Simulation summary

Calculations on K3TaBi2O9 (P4/mmm) (on the lattice of K3TaNb2O9) with DFT-PBE (remark: doubtful) yield a density of states within about 0.4 eV of the Fermi energy of 0.111 states/eV per atom.

Calculations on ZrWMnOs (I-4m2) with PW91 yield a density of states within about 0.4 eV of the Fermi energy of 0.837 states/eV per atom and a largest single-site spin moment (m_max) of 1.129 μB.